Computed values

When the NiAs-type nickel bismuthide(11-20) surface (thickness t = 4.1 Å) is calculated with DFT (PBE), the DOS near E_F (about ±0.4 eV) is 0.577 states/eV per atom.
We ran PET-OMat-S+D3(BJ) (machine-learned potential) on the As2 Ga1 In2 Sb1(010) surface (Cm, no. 8) (thickness t = 6.4 Å) and found that its surface energy per unit area is 0.6 J/m2.
When a sheet of Mo1 S6 Ta1 W1 (Cm, no. 8) (2 monolayers) is calculated with DFT (LDA), the DOS near E_F (about ±0.2 eV) is 0.318 states/eV per atom.
We ran DFT (LDA) on B1 vanadium carbide and found that its lattice parameter a is 4.088 Å. Experimentally, it has a = 4.19 Å (fcc).
We ran rev-vdW-DF2 on C5 Hf2 Ta3 (R-3m, no. 166) and found that its DOS near E_F (about ±0.4 eV) is 0.264 states/eV per atom.
We ran PBE+D3(BJ) on a sheet of gallium(II) sulfide (GaS) (R3m, no. 160) (1-layer) and found that its energy of cleavage is 0.3 J/m2.
We ran DFT (PBEsol) on H-site N in fluorite-type lutetium dihydride (substitution level 1/16) (remark: doubtful) and found that its DOS near E_F (about ±0.4 eV) is 0.180 states/eV per atom.
We ran r²SCAN+D3(BJ) on chalcopyrite copper aluminum disulfide (remark: doubtful: it includes the strain energy of another functional's geometry) and found that its formation energy is -1.0 eV/atom.
We ran DFT (LDA) on B1 Ga1 P2 (P3m1, no. 156) (remark: doubtful) and found that its calculated largest energy gap near the Fermi level is 0.330 eV and its calculated E_LUMO − E_HOMO is 0.330 eV.
We ran PET-MAD-S 1.6 (machine-learned potential) on Ca2Mg4As3N (Cm) and found that its Hill shear modulus is 34.33 GPa, its polycrystalline Young's modulus (Hill) is 83.94 GPa, its highest phonon frequency at q = 0 for the cell used in the calculation is 428.7 cm⁻¹, its energy relative to the composition-weighted average of CaMg2N2 and CaMg2As2 in their P-3m1 forms is 110.8 meV per atom, its polycrystalline Poisson's ratio ν (Hill average) is 0.223 and its longitudinal wave speed c_L in a polycrystal is 5.408 km/s.
We ran DFT (LDA) on a sheet of Bi3 Ge2 Sb1 Te8 (Pm, no. 6) (2 monolayers) and found that its electron affinity is 4.5 eV.
We ran DFT (r2SCAN) on a neutral Sb vacancy in InGa2SbBi2 (P3m1) (24-atom cell) and found that its average outward displacement of the defect's nearest neighbors is -0.348 Å and its displacement d_max of the most displaced host atom is 0.813 Å.
When Al1 Ga5 Sb6 (C222, no. 21) is calculated with DFT (PBEsol), the Hill shear modulus is 30.78 GPa and the polycrystalline Young's modulus (Hill) is 77.27 GPa.
We ran DFT (PBEsol) on the (11-20) surface of YNbN2S (P-6m2) (7.3 Å film) and found that its IP is 5.5 eV.
When Co4 Mo3 W1 (P-6m2, no. 187) is calculated with DFT (PBE), the spin polarisation of the electronic states near the Fermi level is -11.93 %.
When the Ge3 Si1(11-20) surface (P3m1, no. 156) (4.0-Å-thick slab passivated with hydrogen) is calculated with optB88-vdW, the calculated bandgap energy is 2.6 eV.
When Mg-site Al in beta-magnesium silicide (substitution level 1/32) is calculated with MACE-MPA-0 (machine-learned potential), the substitutional energy is 0.4 eV.
When the Ni5 Pd1(001) surface (P2/m, no. 10) (thickness t = 6.1 Å) is calculated with MACE-MPA-0 (machine-learned potential), the surface energy per unit area is 2.3 J/m2.
When the (110) face of nickel (Ni) (thickness t = 14.7 Å) is calculated with DFT (LDA), the work function Φ is 4.4 eV. Experiment gives it a work function of 5.04 eV (fcc, single crystal, (110) face, photoemission).
When K-site Rb in Br5 K2 Na3 (I4/mmm, no. 139) (substitution level 1/10) is calculated with DFT (PBE) (remark: doubtful: it includes the strain energy of another functional's geometry), the substitutional energy is 0.1 eV.
When Pt1 S2 Se2 Sn1 (P2/m, no. 10) is calculated with rev-vdW-DF2 (remark: doubtful: the gap is so narrow that the bands may be inverted), the harmonic mean of the directional hole effective masses is 0.266 m_0.
We ran DFT (PBEsol) on Ge1 Ni4 Si3 (Amm2, no. 38) and found that its DOS near E_F (about ±0.4 eV) is 0.304 states/eV per atom.
We ran WC on the (11-20) surface of InBP2 (R3m) (7.4 Å film) and found that its electron affinity is 4.4 eV.
We ran PET-OMat-S (machine-learned potential) on Ag-site Cd (next to 1 Ag, 7 Cu and 4 Sn) in Ag3 Au1 Cu8 Sn4 (Cm, no. 8) (substitution level 1/6) and found that its substitutional energy is 0.2 eV.